DFT results

Within r2SCAN, LaTiRh2Al in I-4m2 is found to have a PDOS(E_F) of lanthanum 5d orbitals per eV per atom of La of 0.99, a PDOS(E_F) of lanthanum 4f orbitals per eV per atom of La of 0.11, a PDOS(E_F) of titanium 3d orbitals per eV per atom of Ti of 1.28, a PDOS(E_F) of rhodium 4d orbitals per eV per atom of Rh of 0.39 and a PDOS(E_F) of aluminum 3p orbitals per eV per atom of Al of 0.60.
tetragonal Y₂PdZn in P4/mmm, #123 was studied in r2SCAN, where its PDOS(E_F) of yttrium 4d orbitals per eV per atom of Y equals 0.72, its PDOS(E_F) of palladium 4d orbitals per eV per atom of Pd equals 0.15 and its PDOS(E_F) of zinc 3d orbitals per eV per atom of Zn equals 0.013.
Within r2SCAN, orthorhombic Cu₅AgZn₂ in Amm2, #38 is found to have a PDOS(E_F) of copper 3d orbitals per eV per atom of Cu of 0.077, a PDOS(E_F) of silver 4d orbitals per eV per atom of Ag of 0.041 and a PDOS(E_F) of zinc 3d orbitals per eV per atom of Zn of 0.006.
Within r2SCAN, rhombohedral Na₃Tl₃IrO₈ in R3̄m, #166 is found to have a PDOS(E_F) of thallium 6s orbitals per eV per atom of Tl of 0.063, a PDOS(E_F) of thallium 6p orbitals per eV per atom of Tl of 0.036, a PDOS(E_F) of iridium 5d orbitals per eV per atom of Ir of 1.98 and a PDOS(E_F) of oxygen 2p orbitals per eV per atom of O of 0.18.
orthorhombic CeRhSb in Pnma, #62 was studied in r2SCAN, where its PDOS(E_F) of cerium 5d orbitals per eV per atom of Ce equals 0.40, its PDOS(E_F) of cerium 4f orbitals per eV per atom of Ce equals 1.52, its PDOS(E_F) of rhodium 4d orbitals per eV per atom of Rh equals 0.52, its PDOS(E_F) of antimony 5s orbitals per eV per atom of Sb equals 0.020 and its PDOS(E_F) of antimony 5p orbitals per eV per atom of Sb equals 0.37.
orthorhombic HfV₂B₄ in Immm, #71 was studied in r2SCAN, where its PDOS(E_F) of hafnium 5d orbitals per eV per atom of Hf equals 0.13, its PDOS(E_F) of vanadium 3d orbitals per eV per atom of V equals 0.49 and its PDOS(E_F) of boron 2p orbitals per eV per atom of B equals 0.043.
rhombohedral YScMg₂Pd₄ in R3̄m, #166 was studied in r2SCAN, where its PDOS(E_F) of yttrium 4d orbitals per eV per atom of Y equals 0.85, its PDOS(E_F) of scandium 3d orbitals per eV per atom of Sc equals 0.87 and its PDOS(E_F) of palladium 4d orbitals per eV per atom of Pd equals 0.16.
Within r2SCAN, monoclinic Sr₃PdCu in P2₁/m, #11 is found to have a PDOS(E_F) of strontium 4d orbitals per eV per atom of Sr of 0.62, a PDOS(E_F) of palladium 4d orbitals per eV per atom of Pd of 0.092 and a PDOS(E_F) of copper 3d orbitals per eV per atom of Cu of 0.053.
monoclinic Ba₂Pt₆GaSn in C2/m, #12 was studied in r2SCAN, where its PDOS(E_F) of barium 5d orbitals per eV per atom of Ba equals 0.14, its PDOS(E_F) of platinum 5d orbitals per eV per atom of Pt equals 0.22, its PDOS(E_F) of gallium 4s orbitals per eV per atom of Ga equals 0.065, its PDOS(E_F) of gallium 4p orbitals per eV per atom of Ga equals 0.29, its PDOS(E_F) of tin 5s orbitals per eV per atom of Sn equals 0.059 and its PDOS(E_F) of tin 5p orbitals per eV per atom of Sn equals 0.33.
orthorhombic Ta₅WAs₂ in Immm, #71 was studied in r2SCAN, where its PDOS(E_F) of tantalum 5d orbitals per eV per atom of Ta equals 0.78, its PDOS(E_F) of tungsten 5d orbitals per eV per atom of W equals 0.37, its PDOS(E_F) of arsenic 4s orbitals per eV per atom of As equals 0.017 and its PDOS(E_F) of arsenic 4p orbitals per eV per atom of As equals 0.098.
orthorhombic La₂AgAu₃ in Fmmm, #69 was studied in r2SCAN, where its PDOS(E_F) of lanthanum 5d orbitals per eV per atom of La equals 1.26, its PDOS(E_F) of lanthanum 4f orbitals per eV per atom of La equals 0.16, its PDOS(E_F) of silver 4d orbitals per eV per atom of Ag equals 0.038 and its PDOS(E_F) of gold 5d orbitals per eV per atom of Au equals 0.060.
Within r2SCAN+rVV10, Ca3Rh2Bi3 in Cmcm is found to have a PDOS(E_F) of calcium 3d orbitals per eV per atom of Ca of 0.28, a PDOS(E_F) of rhodium 4d orbitals per eV per atom of Rh of 0.67, a PDOS(E_F) of bismuth 6s orbitals per eV per atom of Bi of 0.026 and a PDOS(E_F) of bismuth 6p orbitals per eV per atom of Bi of 0.39.